Calculated properties

formula & case & method & remark & result \\
\hline
Ga-Zn-O in the amorphous phase (Ga:Zn at. ratio 1:5) & Zn atom (with a share of the trapped electrons; neighbours O at 1.92 and 1.95 Å; nearest metal Zn at 2.48 Å; 1.55 Å from the defect) at an O vacancy (charge 0; the missing O was bonded to 4 Zn; nearest metals Zn at 1.5 Å, Zn at 1.5 Å, Zn at 1.9 Å, Zn at 2.4 Å and Zn at 3.4 Å) & r2SCAN meta-GGA & a learned potential made the glass & excess s-electron population in the atomic sphere over that of the same atom in the absence of the defect 0.05 \\
gaseous InCl(hfac) & name: chloro(hexafluoroacetylacetonato)indium & ωB97M-V//ωB97X-D3(BJ) & not checked against measurements & EA (adiabatic) 3.53 eV \\